Computed values

[anisotropic Eliashberg theory in PBEsol] cubic intermetallic Sc₂OsIr (space group Fm-3m): anisotropic Eliashberg Tc = 0.0 K
[DFT (r2SCAN)] InCrS3 (space group R3c) (remark: the magnetic order is undecided): maximum on-site magnetic moment = 2.78 Bohr magnetons, magnetisation μ0M = 0.36 T, energy gain of the FM state over the most stable alternative spin configuration = 0.7 meV per magnetic atom
[DFT (LDA)] rhombohedral AgPd₂Te₃Se₃ (space group R3): ρ = 8.13 g/cm3, DOS at the Fermi level = 0.58 per eV per atom
[phonons at Γ and the response to a field (r²SCAN)] hexagonal ordered Mg₀.₅Hg₀.₅O (space group P6₃/mmc), temperature: 300, bands: hse06, carriers: holes, doping: 19: ε_static as supplied to AMSET = 8.2, effective polar optical phonon energy = 64 meV
[DFT-PBEsol] tetragonal intermetallic LiTi₂Zn₂Al (space group P4/mmm): enthalpy of formation = -0.26 eV per atom
[linear response in r²SCAN] 1T-CoTe₂: EPC constant λ = 0.49
[DFT-PBEsol] ScCuSn (space group P63mc): room-temperature resistivity = 19.0 uOhm cm
[r²SCAN+rVV10] triclinic yttrium platinum bromide Y₆PtBr₁₀ (space group P-1): average volume per atom = 30.9 A^3/atom